formula & space group & system & method & remark & result \\
\hline
RbCo$_{2}$Se$_{2}$ & I4/mmm, #139 & (101) facet, 11.0 Å film & PET-OMat-S (machine-learned potential) & - & specific surface energy 0.38 J/m2 \\
YScIrNi & F-43m, #216 & neutral Ir$_\text{Y}$, 32-atom cell & DFT (PBEsol) & - & DOS within ~0.4 eV of E$_{F}$ 0.642 states/eV per atom \\
IrInO$_{4}$ & P2/c, #13 & - & hybrid DFT (HSE06) & doubtful & calculated bandgap 0.29 eV \\
MnIrCoPb & Imm2 & - & DFT (r2SCAN) & - & volume per atom 15.5 Å^3/atom \\
YPd5Al2 & I4/mmm & (100) surface, 8.2 Å film & hybrid DFT (HSE06) & - & calculated bandgap 0.00 eV \\
ZrRh$_{2}$Cu & P4/mmm, #123 & neutral V$_\text{Zr}$, 32-atom cell & SOGGA & - & DOS within ~0.4 eV of E$_{F}$ 0.989 states/eV per atom \\
PdAg$_{2}$GaF$_{6}$ & P-1, #2 & - & DFT (r2SCAN) & - & E$_{f}$ -1.76 eV per atom \\
Ti$_{5}$Ta & P-62m, #189 & Mo$_\text{Ta}$, 1 in 6 & DFT (r2SCAN) & - & a-axis lattice constant 5.066 Å; length of lattice vector c 4.695 Å; mean distance between the dopant and its 12 nearest neighbours 2.882 Å; ΔV/V (per-atom volumes) -0.533 % \\
TiRh$_{3}$ & - & (111)-oriented slab, about 13 Å thick & r²SCAN-L & - & workfunction 4.61 eV \\
delta-molybdenum mononitride & P6$_{3}$mc, #186 & Li$_\text{Mo}$ (site 1 of 2), 1 in 16 & DFT (PBEsol) & - & DOS within ~0.4 eV of E$_{F}$ 0.426 states/eV per atom \\
Cd$_{6}$S$_{2}$Se$_{3}$Te & P31m, #157 & (10-10) facet, 19.3 Å film & hybrid DFT (HSE06) & - & nearest-neighbor distance averaged over all atoms 2.583 Å; vertical distance between the film's topmost and bottommost nuclei 17.84 Å; shortest interatomic distance d$_{min}$ 2.451 Å \\
In$_{3}$CuAl$_{3}$Ge$_{2}$ & P-62m, #189 & - & DFT (r2SCAN) & - & theoretical density 6.074 g/cm^3; nearest-neighbor distance averaged over all atoms 2.675 Å; a-axis lattice constant 6.951 Å; length of lattice vector c 4.144 Å; avg. distance from In to its 11 NNs 3.076 Å \\